Q: What does r2SCAN+rVV10 give for La2Cu2Al (space group Immm)?
A: The mass density is 6.49 g/cm3, the energy relative to competing phases is 8 meV/atom, the atomization energy per atom is 4.38 eV/atom and the electronic DOS g(EF) is 0.97 per eV per atom.

Task: estimate the r2SCAN+rVV10 result for defect chalcopyrite HgIn2Te4.
Answer: elongation of the crystal's equilibrium form 1.08, flatness of the Wulff construction 1, fraction of the Wulff shape covered by the predominant {hkl} family 50 %, Wulff-shape surface energy Σγ_hkl A_hkl/ΣA_hkl 0.45 J m-2, formation energy ΔEf for a 5 nm crystallite -0.250 eV/atom and sphericity of the Wulff shape 0.95

Q: What does r2SCAN meta-GGA give for a neutral nitrogen vacancy defect in inverse perovskite Sc3InN?
A: The vacancy-induced change in total magnetic moment is 1.97 μB.

Q: What does r2SCAN meta-GGA give for LaYMg6 (space group R-3m)?
A: The atomic volume is 25.4 Å³ per atom.